With r2SCAN+rVV10//rev-vdW-DF2, we obtain for CH₃N(CH)CH₂/Mo(110) (remark: the same calculation in rev-vdW-DF2 missed its lab check) a formation energy E_f with respect to gaseous CH₄, NH₃ and H₂ of 2.19 eV.

Calculations on an O vacancy near the interface of amorphous HfO2 on amorphous In3GaZn2O8 (1.2 Å into the amorphous HfO2 from interface 2, total charge +2, reaction: H in the O vacancy + H on a nearby anion → the vacancy + H2) with HSE06 + transition-state theory with a kT/h prefactor (remark: one path at one site in one model; an end point may not be fully relaxed; may include a change elsewhere in the stack; the reactants have a lower arrangement; not checked against measurements) yield a lg(k_f/s⁻¹), ZPE-corrected, at 125 °C of 5.1 and a lg(k_f/s⁻¹), ZPE-corrected, at 400 °C of 8.6.